Simulation summary

Crystal & Space group & System & Method & Remark & Result \\
\hline
Na2BaO2 & P-3m1 & - & r2SCAN+rVV10 & - & bulk modulus B 65 GPa \\
tetragonal ordered Cs0.5Na0.5Si & No. 142 & - & r2SCAN+rVV10 & - & volume 36 A^3/atom \\
orthorhombic NaBaSr4GeSe5 & No. 38 & - & r2SCAN & - & shear modulus 21 GPa; Young's modulus E 54 GPa \\
tetragonal RbSr2I5 & No. 140 & - & a learned potential, on slabs that it relaxed and DFT didn't & - & mean surface energy γ of the equilibrium morphology (slabs relaxed by ML force field, not by DFT) 0.22 J/m²; area fraction of the dominant facet family in the Wulff shape (MLIP-relaxed slabs, no DFT relaxation) 25 %; equilibrium morphology flatness from MLFF-optimised slabs without DFT re-optimisation 1.44; equilibrium crystal shape (ECS) elongation from MLFF-relaxed slabs without DFT relaxation 1; ECS sphericity from MLFF-relaxed slabs without DFT relaxation 0.94 \\
hexagonal Zr6CoAu2 & No. 189 & - & r2SCAN & - & volume 20 A^3/atom \\
tetragonal Pt3PbSn5 & No. 129 & - & r2SCAN & - & ρ_calc 11.03 g/cm^3; energy relative to the most stable decomposition products 25 meV/atom; atomization energy per atom 4.42 eV/atom; density of states at the Fermi energy 0.33 per eV per atom \\
tetragonal NaBiS2 & No. 92 & - & HSE06 with spin-orbit coupling & - & difference between the direct and fundamental band gaps (HSE06+SOC) 0.01 eV; SOC-induced band gap narrowing (HSE06) 0.72 eV \\
Ti5B2C3 & Cmmm & dilute Cu solute & r2SCAN & - & E_sol(Cu) 1.61 eV; E_sol(Cu) at the solubility limit 1.69 eV; Cu-induced volume change per dopant atom 7.3 Å3; change in heat of solution ΔH_sol on going from the elemental reference to saturation 0.08 eV \\
C14 Laves phase Mg2Cu3Si & - & - & r2SCAN & - & ρ_calc 5.30 g/cm^3; energy relative to the most stable decomposition products -74 meV/atom; atomization energy per atom 3.54 eV/atom; density of states at the Fermi energy 0.20 per eV per atom \\
cubic Hg3As2Se6 & No. 217 & - & derived from HSE06, and from the study of doping limits (r2SCAN+rVV10, against HSE06's band edges) & - & width of the Fermi-level window between the doping limits 1.62 eV \\
monoclinic Sn9O14 & No. 13 & ion: O, by: vacancy, directions: 1 & r2SCAN+rVV10 (on a learned potential's structures, which DFT didn't relax again where its forces were small, with any size correction from that potential's own relaxations) & here with no correction for the supercell's size & migration energy for vacancy-mediated O diffusion along the most favorable pathway 0.34 eV \\
ZnSiN2 & P3m1 & - & HSE06 & - & enthalpy of formation -0.5 eV/atom \\
NaSc6OsBr12 & R-3 & - & r2SCAN & - & bulk modulus B 22 GPa \\
hexagonal Ba5Ru2O9I2 & No. 194 & - & r2SCAN+rVV10 & - & ρ_calc 5.39 g/cm^3; energy relative to the most stable decomposition products -26 meV/atom; atomization energy per atom 5.27 eV/atom \\
V2B5 & C2/m & - & RPA on RPBE's orbitals, for r2SCAN's lowest face & - & surface energy γ (RPA) 1.95 J/m² \\
K3ReO5 & P3121 & - & HSE06 & - & enthalpy of formation -1.8 eV/atom \\